Calculated properties

At the DFT (r2SCAN) level, tetragonal Ni3RuGa4 (space group P4/mmm) shows a reflectance at a wavelength of 450 nm of 39 %, a reflectance at a wavelength of 550 nm of 50 %, a reflectance at a wavelength of 633 nm of 54 % and a reflectance at a wavelength of 650 nm of 54 %.

At the DFT (r2SCAN) level, cubic Laves phase ThIr2 shows a reflectance at a wavelength of 450 nm of 51 %, a reflectance at a wavelength of 550 nm of 63 %, a reflectance at a wavelength of 633 nm of 58 % and a reflectance at a wavelength of 650 nm of 57 %.

According to DFT (r2SCAN), tetragonal Pt9InSb2 (space group P4/mmm) has a reflectance at a wavelength of 450 nm of 59 %, a reflectance at a wavelength of 550 nm of 62 %, a reflectance at a wavelength of 633 nm of 60 % and a reflectance at a wavelength of 650 nm of 59 %.

According to DFT (r2SCAN), tetragonal BaPtSn2Ge (space group I4mm) has a reflectance at a wavelength of 450 nm of 55 %, a reflectance at a wavelength of 550 nm of 55 %, a reflectance at a wavelength of 633 nm of 53 % and a reflectance at a wavelength of 650 nm of 53 %.

According to DFT (r2SCAN), hexagonal V4AlSiC2 (space group P-6m2) has a reflectance at a wavelength of 450 nm of 48 %, a reflectance at a wavelength of 550 nm of 43 %, a reflectance at a wavelength of 633 nm of 47 % and a reflectance at a wavelength of 650 nm of 48 %.

At the DFT (r2SCAN) level, tetragonal LaRhAuGe2 (space group P4/nmm) shows a reflectance at a wavelength of 450 nm of 43 %, a reflectance at a wavelength of 550 nm of 45 %, a reflectance at a wavelength of 633 nm of 50 % and a reflectance at a wavelength of 650 nm of 52 %.

According to DFT (r2SCAN), Y2Cu4SnGe3 (space group P-4m2) has a reflectance at a wavelength of 450 nm of 56 %, a reflectance at a wavelength of 550 nm of 53 %, a reflectance at a wavelength of 633 nm of 54 % and a reflectance at a wavelength of 650 nm of 54 %.

At the DFT (r2SCAN) level, orthorhombic Sc3Zr2Cu3 (space group Immm) shows a reflectance at a wavelength of 450 nm of 44 %, a reflectance at a wavelength of 550 nm of 54 %, a reflectance at a wavelength of 633 nm of 55 % and a reflectance at a wavelength of 650 nm of 55 %.

At the DFT (r2SCAN) level, tetragonal Ba2AgIn3Al4 (space group P-4m2) shows a reflectance at a wavelength of 450 nm of 59 %, a reflectance at a wavelength of 550 nm of 58 %, a reflectance at a wavelength of 633 nm of 60 % and a reflectance at a wavelength of 650 nm of 59 %.

At the DFT (r2SCAN) level, orthorhombic SrPt2Al5 (space group Immm) shows a reflectance at a wavelength of 450 nm of 53 %, a reflectance at a wavelength of 550 nm of 50 %, a reflectance at a wavelength of 633 nm of 55 % and a reflectance at a wavelength of 650 nm of 57 %.

According to DFT (r2SCAN), monoclinic ScRhZn11 (space group C2/m) has a reflectance at a wavelength of 450 nm of 54 %, a reflectance at a wavelength of 550 nm of 55 %, a reflectance at a wavelength of 633 nm of 60 % and a reflectance at a wavelength of 650 nm of 61 %.

At the DFT (r2SCAN) level, hexagonal Zr6CoSe2 (space group P-62m) shows a reflectance at a wavelength of 450 nm of 52 %, a reflectance at a wavelength of 550 nm of 55 %, a reflectance at a wavelength of 633 nm of 59 % and a reflectance at a wavelength of 650 nm of 58 %.